A surface Rh atom (bonded to 9 Rh, and to 2 C of the adsorbate; 0.2 Å above the adsorbate-free surface's top heavy atom) beside intact adsorbed Pt(MeCp)Me3 on clean (111) surface of rhodium (at a coverage of 1.01/nm²) was studied in r2SCAN ΔSCF on r2SCAN+rVV10 geometries (remark: its lab check passed, but had no case like this; partly dissociated, with a bond stretched by over 18%), where its E_B(Rh 3d5/2) (E_F = 0, calibrated to one experimental line) equals 307.25 eV, its Rh 3d5/2 core-level shift with respect to the substrate line equals 0.03 eV, its initial-state part of BE(Rh 3d5/2) − BE(substrate Rh 3d5/2) equals -0.24 eV and its final-state (screening) contribution to the Rh 3d5/2 binding energy shift from the substrate line equals 0.27 eV.